Computed values

compound & symmetry & experiment & method & shear modulus [GPa] & Young's modulus E [GPa] \\
\hline
ZrTi₅N₆ & C2/m, #12 & - & DFT (r2SCAN) & 182 & 450 \\
TlNi₃O₆ & C2/m, #12 & - & DFT (r2SCAN) & 53 & 139 \\
LaZn₃Si & I4mm, #107 & - & DFT (r2SCAN) & 57 & 140 \\
Mg5Ta4O15 & P-3c1 & - & DFT (r2SCAN) & 44 & 123 \\
Zr₇TaO₁₆ & P1, #1 & - & DFT (r2SCAN) & 105 & 272 \\
YCoW₂O₈ & P1, #1 & - & r²SCAN+U & 46 & 124 \\
La₆BiSe₃ & P2₁/m, #11 & - & DFT (r2SCAN) & 23 & 60 \\
Zr3Te2S4 & P3m1 & - & r²SCAN+rVV10 & 21 & 52 \\
Ba₃SbBO₃ & P6₃/mmc, #194 & - & r²SCAN+rVV10 & 29 & 73 \\
Sc₅Tl₄ & P6₃/mcm, #193 & - & r²SCAN+rVV10 & 40 & 102 \\
Sc₂Mo₄Al₃C₃ & Cmcm, #63 & - & DFT (r2SCAN) & 101 & 253 \\
SrGaAsO & P6₃mc, #186 & - & r²SCAN+rVV10 & 40 & 100 \\
dry ice (CO₂) & - & Young's modulus 13.12 GPa (solid, 80 K) & r²SCAN+rVV10 & 6 & 16 \\
Cu₈Ga₇SbO₁₆ & P1, #1 & - & DFT (r2SCAN) & 30 & 81 \\
Co5Ga6 & Immm & - & DFT (r2SCAN) & 79 & 201 \\
Cd₁₆Be₇MoO₂₄ & Pm, #6 & - & DFT (r2SCAN) & 31 & 85 \\